{"formula": "dehydrated amorphous SiO2 surface exposing strained silicon atoms and bearing 1.4 free OH groups per square nanometer", "case": "C atom (bonded to 3 H and N; one of 6 alike) of intact adsorbed ZrCp(NMe2)3, at a coverage of 0.69/nm²", "xc": "r²SCAN ΔSCF on r²SCAN+rVV10 geometries", "remark": "not checked against measurements; one small patch, and a learned potential made the glass; the surface is metastable, as it has a lower form; partly dissociated, with a bond stretched by over 18%; at best metastable, as a reacted form is lower", "shift in C 1s binding energy from that of C bonded to 3 H and N in tris(dimethylamido)cyclopentadienylzirconium vapour [eV]": 0.89, "initial-state part of the C 1s shift (relative to C bonded to 3 H and N in gaseous ZrCp(NMe2)3) [eV]": 1.56, "final-state effect on the C 1s BE shift relative to C bonded to 3 H and N in gaseous ZrCp(NMe2)3 [eV]": -0.67}
{"formula": "non-crystalline Al2O3 carrying 7.2 fluorine atoms per nm² of surface", "case": "C atom (bonded to 2 F and C; C-F 1.30 Å, C-C 1.34 Å) of intact adsorbed hexafluorobutadiene, at a coverage of 0.90/nm²", "xc": "r²SCAN ΔSCF on r²SCAN+rVV10 geometries", "remark": "not checked against measurements; one small patch, and a learned potential made the glass; the surface is metastable, as it has a lower form", "BE(C 1s) − BE(C 1s, C bonded to 2 F and C in C4F6 gas) [eV]": 0.35, "C 1s chemical shift in the initial-state approximation, referenced to carbon bonded to 2 F and one C in the free C4F6 molecule [eV]": 1.13, "final-state contribution to the C 1s core-level shift relative to C bonded to 2 F and C in gas-phase C4F6 [eV]": -0.78}
{"formula": "Mo(110), with half a layer of O in threefold hollows (2×1)", "case": "C atom (in C4H10O3P; bonded to 3 H and C) of reacted BuPO3H2 (split into C4H10O3P (on Mo) and H (on O)), coverage 0.55 per nm²", "xc": "PBEsol ΔSCF on r²SCAN+rVV10 geometries", "remark": "not checked against measurements; other products may be lower; the hole is probably overscreened in this small cell", "core-level C 1s binding-energy shift (relative to C bonded to 3 H and C in gaseous BuPO3H2, after adding the adsorbate-free surface's work function) [eV]": -0.45}